Task: estimate the HSE06 on r2SCAN geometries result for an O atom (neighbours Ga at 1.83 Å (which has 3 O), Ga at 1.92 Å (5 O), Zn at 1.92 Å (4 O); 3.72 Å from the defect) at an O vacancy holding one H (charge 0; as H on metal; the missing O was bonded to 1 Ga and 2 Zn; nearest metals Zn at 1.9 Å, Ga at 1.9 Å, Zn at 2.2 Å, Ga at 2.8 Å and Zn at 2.9 Å) in InGaZnO4 (amorphous) (remark: not checked against measurements; a learned potential made the glass; the structure isn't a minimum in HSE06; this form is never the stable one in HSE06).
Answer: isotropic ¹⁷O hyperfine coupling -33.6 MHz, principal ¹⁷O hyperfine value (smallest in size) -18.8 MHz, principal ¹⁷O hyperfine value (middle in size) -19.4 MHz and principal ¹⁷O hyperfine value (largest in size) -62.6 MHz